First-principles data

VWTc₂ (space group Fm3̄m), (211) slab; GGA-PBEsol; surface energy 3.36 J/m²
Pb2FeTaO6 (space group I4mm), (001) surface; r2SCAN meta-GGA; surface energy 0.81 J/m²
TlLaTeSe (space group F4̄3m), (311) slab; r2SCAN meta-GGA; surface energy 0.39 J/m²
Cs3In5Cl12 (space group Im-3m), (411) surface; r²SCAN+rVV10 (remark: perhaps lowered by a distortion); surface energy 0.12 J/m²
Ni2B (space group Fm-3m), (331) surface, no spin; r2SCAN meta-GGA; surface energy 2.28 J/m²
chalcopyrite ZnGeAs₂ (space group I4̄2d), (110) slab; r2SCAN meta-GGA; surface energy 0.71 J/m²
K2NaTeSe2Cl (space group Amm2), (011) surface; r²SCAN+rVV10 (remark: may be polar); surface energy 0.32 J/m²
Cu₂GaBS₄ (space group Pna2₁), (110) slab; r2SCAN meta-GGA; surface energy 0.35 J/m²